{"formula": "a single Ir adatom at an A step (with a square microfacet), with Ge in every second site of its edge, of Ir(111)", "xc": "r2SCAN+rVV10", "remark": "the adatom is metastable, as it's lower once it enters or rearranges the surface; the added element's arrangement is assumed", "nearest-neighbour distance to Ir at the foot of the step [Å]": 2.48, "net Bader charge at the bottom of the step [e]": -0.18, "absolute Hirshfeld spin moment at the foot of the step [Bohr magnetons]": 0.00}